First-principles data

Q: What does r2SCAN give for Hf$_{5}$BN$_{3}$ (No. 166) (remark: the magnetic order is undecided)?
A: The net spin moment is 0.02 μB per atom.

Task: estimate the r2SCAN result for Ba$_{3}$SrO$_{4}$ (No. 221).
Answer: net spin moment 0.00 μB per atom

Task: estimate the r2SCAN result for Cu$_{2}$BeGeSe$_{4}$ (No. 82).
Answer: net spin moment 0.00 μB per atom

Q: What does r2SCAN give for Cr$_{5}$S$_{8}$ (No. 12) (remark: the magnetic order is undecided)?
A: The net spin moment is 1.08 μB per atom.

Task: estimate the HSE06 result for Ba2Al2S5 (C2/c).
Answer: net spin moment 0.00 μB per atom

Q: What does r2SCAN give for Cs$_{2}$La$_{6}$Ge$_{5}$Se$_{7}$ (No. 1)?
A: The net spin moment is 0.00 μB per atom.

Task: estimate the r2SCAN result for BaPdGe (No. 198).
Answer: net spin moment 0.00 μB per atom

Task: estimate the r2SCAN result for Mg4P6N12S (I-43m).
Answer: net spin moment 0.00 μB per atom

Task: estimate the r2SCAN result for PrLuO$_{2}$I$_{2}$ (No. 99) (remark: 4f moments left out).
Answer: net spin moment 0.00 μB per atom

Q: What does r²SCAN+rVV10 give for Cs$_{4}$ZnTe$_{5}$ (No. 15)?
A: The net spin moment is 0.00 μB per atom.

Task: estimate the r2SCAN result for Ir$_{2}$ZnTe (No. 129).
Answer: net spin moment 0.00 μB per atom

Task: estimate the r2SCAN result for BaSe3 (P-421m).
Answer: net spin moment 0.00 μB per atom